Compound & Symmetry & System & measured & Functional & Remark & Result \\
\hline
Pt2Si & I4/mmm & (100) surface, 11.8 Å film & - & DFT-PBE & - & density of states within about 0.2 eV of the Fermi level 0.376 states/eV per atom \\
TiNb$_{2}$TaAl$_{8}$ & No. 8 & - & - & DFT-PBE & doubtful: it includes the strain energy of another functional's geometry & energy of formation -0.34 eV/atom \\
ilmenite ZnSnO$_{3}$(0001) surface & - & d$_{slab}$ = 9.4 Å & - & PBE+D3 & - & ionization energy 6.78 eV \\
KMo$_{2}$AgC$_{2}$(11$\bar{2}$0) surface & No. 187 & d$_{slab}$ = 9.3 Å & - & DFT-PBEsol & - & work function 2.74 eV \\
VO$_{2}$(010) surface & No. 62 & d$_{slab}$ = 3.9 Å & VO2 (P21/c): work function 4.81 eV & DFT-PBE & - & work function 4.99 eV \\
In$_{2}$Hf$_{2}$O$_{7}$(010) surface & No. 12 & d$_{slab}$ = 9.0 Å & - & DFT-PBE & - & electron affinity 4.29 eV \\
Hf$_{4}$AlGe & No. 97 & - & - & DFT (LDA) & doubtful: it includes the strain energy of another functional's geometry & energy of mixing from Hf2Ge and Hf2Al in the I4/mcm structure -19.68 meV/atom \\
ordered BeCd$_{0.5}$Zn$_{0.5}$Te$_{1.5}$Se$_{0.5}$ & No. 8 & - & - & PET-MAD-S 1.6 (machine-learned potential) & - & volume 25.3 Å³/atom \\